Calculated properties

Compound & Case & Functional & Remark & Initial-state O 1s binding-energy shift (relative to its element's mean in the defect-free film) [eV] & Initial-state O 1s binding-energy shift (relative to the same atom without the defect) [eV] \\
\hline
a-InZnO (In:Zn = 1:2) & O atom (bonded to 1 In and 2 Zn; 3.87 Å from the defect) at interstitial H (charge +1; as a hydroxyl; nearest metals Zn at 2.4 Å, Zn at 2.5 Å, In at 2.7 Å, In at 2.7 Å and Zn at 3.0 Å) & r2SCAN & not checked against measurements; a learned potential made the glass; without the cell's charged background, about 0.2 eV higher per unit of positive charge; with the core hole its sign may differ & -0.31 & -0.11 \\
a-In–Ga–Zn–O with cation ratio In:Ga:Zn = 2:3:1 & O atom (bonded to 2 In and 1 Ga; 3.32 Å from the defect) at an O vacancy holding two H (charge +2; as one H on metal and a hydroxyl; the missing O was bonded to 1 In and 2 Ga; nearest metals Ga at 1.8 Å, In at 2.2 Å, Ga at 2.5 Å, Ga at 3.4 Å and Ga at 3.8 Å) & r2SCAN & not checked against measurements; a learned potential made the glass; without the cell's charged background, about 0.2 eV higher per unit of positive charge; with the core hole its sign may differ & 0.52 & 0.22 \\
Ga2O3 in the amorphous phase & O atom (bonded to 3 Ga; 2.82 Å from the defect) at interstitial H (charge -1; as a hydroxyl; nearest metals Ga at 2.4 Å, Ga at 2.5 Å, Ga at 2.6 Å, Ga at 2.6 Å and Ga at 2.9 Å) & r2SCAN & not checked against measurements; a learned potential made the glass; metals trap two of the electrons; includes a lasting rearrangement of the glass; without the cell's charged background, about 0.2 eV higher per unit of positive charge; with the core hole its sign may differ & 0.25 & 0.47 \\
a-GaZnO (Ga:Zn = 5:1) & O atom (bonded to 2 Ga and 1 Zn; 2.88 Å from the defect) at an O vacancy (charge 0; the missing O was bonded to 3 Ga; nearest metals Ga at 1.5 Å, Ga at 1.6 Å, Ga at 2.1 Å, Ga at 3.6 Å and Ga at 3.7 Å) & r2SCAN & not checked against measurements; a learned potential made the glass; with the core hole its sign may differ & -0.04 & -0.27 \\